{"formula": "germanium (dopant: gallium, concentration: 10^20 atoms/cm³, growth temperature: 700 °C)", "xc": "VASP (PBEsol)", "remark": "in holes, at the solubility limit", "base-10 logarithm of the doping limit per cm³": 20.83}
{"formula": "Be-doped GaAs (10^20.5 cm⁻³) grown at 900 °C with an anion share of 0.7", "xc": "HSE (33% exact exchange) defect and phase energies in mass action", "remark": "in holes, at the solubility limit", "base-10 logarithm of the doping limit per cm³": 19.91}
{"formula": "zinc-doped GaSb containing 40 mol% AlSb, with a dopant concentration of 10^18.9 cm⁻³, after growth in 10^−3 bar of hydrogen at 520 °C and anion share 0.5 followed by annealing at 350 °C", "xc": "VASP (PBEsol)", "remark": "in holes, at the solubility limit", "base-10 logarithm of the doping limit per cm³": 20.44}
{"formula": "4H-SiC, doped with 10^20.65 cm⁻³ Al, grown at 2200 °C with anion share 1", "xc": "Our DFT code (r2SCAN)", "remark": "in holes, at the solubility limit", "base-10 logarithm of the doping limit per cm³": 20.65}
{"formula": "GaSb grown in a hydrogen ambient (10^−1 bar, 500 °C, anion share 0.2) with Zn at a doping level of 10^16.1 cm⁻³ and given a post-growth anneal at 400 °C", "xc": "VASP (PBEsol)", "remark": "in holes, at the solubility limit", "base-10 logarithm of the doping limit per cm³": 20.46}
{"formula": "Be-doped BP (10^17.4 cm⁻³) grown at 1100 °C with an anion share of 0", "xc": "VASP (PBEsol)", "remark": "in holes, at the solubility limit", "base-10 logarithm of the doping limit per cm³": 19.59}
{"formula": "ZnSe with 7% ZnS, doped with 10^16.35 cm⁻³ N, grown at 1000 °C with anion share 0.18", "xc": "Our DFT code (r2SCAN)", "remark": "in holes, at the solubility limit", "base-10 logarithm of the doping limit per cm³": 18.06}
{"formula": "Be-doped GaSb (10^20.56 cm⁻³) grown at 700 °C with an anion share of 0.9", "xc": "HSE (33% exact exchange) defect energies in mass action", "remark": "in holes, at the solubility limit", "base-10 logarithm of the doping limit per cm³": 20.22}
{"formula": "SnSe, doped with 10^18.9 cm⁻³ Na, grown at 570 °C with anion share 1", "xc": "Our DFT code (r2SCAN)", "remark": "in holes, at the solubility limit", "base-10 logarithm of the doping limit per cm³": 20.50}
{"formula": "silicon (dopant: indium, concentration: 10^19.45 atoms/cm³, growth temperature: 900 °C)", "xc": "VASP (PBEsol with hybrid band edges)", "remark": "in holes, at the solubility limit", "base-10 logarithm of the doping limit per cm³": 16.20}
{"formula": "(Sb, S)-codoped CdTe (10^17 and 10^17.5 cm⁻³, respectively) grown at 900 °C and an anion share of 0.5", "xc": "VASP (PBEsol)", "remark": "in holes, at the solubility limit", "base-10 logarithm of the doping limit per cm³": 18.45}
{"formula": "K-doped SnS (10^19.25 cm⁻³) grown at 250 °C with an anion share of 1", "xc": "Our DFT code (r2SCAN)", "remark": "in holes, at the solubility limit", "base-10 logarithm of the doping limit per cm³": 19.22}
{"formula": "WS2 grown in a hydrogen ambient (10^−3.5 bar, 600 °C, anion share 0.6) with Ta at a doping level of 10^20.4 cm⁻³ and given a post-growth anneal at 425 °C", "xc": "Our DFT code (r2SCAN)", "remark": "hydrogen from H2 or its compound with the anion, whichever gives it the lower chemical potential; in holes, at the solubility limit", "base-10 logarithm of the doping limit per cm³": 20.43}
{"formula": "silicon (dopant: gallium, concentration: 10^20.4 atoms/cm³, growth temperature: 1200 °C)", "xc": "HSE (25% exact exchange in Si, 33% in Ge) defect energies with mass action", "remark": "in holes, at the solubility limit", "base-10 logarithm of the doping limit per cm³": 20.06}
{"formula": "Ag-doped ZnTe (10^16.9 cm⁻³) grown at 620 °C with an anion share of 1", "xc": "HSE (33% exact exchange) defect energies in mass action", "remark": "in holes, at the solubility limit", "base-10 logarithm of the doping limit per cm³": 18.63}
{"formula": "AlAs-based mixed crystal with 20% InAs and dopant densities of 10^19 cadmium and 10^18.7 tellurium atoms per cm³, grown with anion share 0.73 at 900 °C", "xc": "VASP (PBEsol with hybrid band edges)", "remark": "in holes, at the solubility limit", "base-10 logarithm of the doping limit per cm³": 17.79}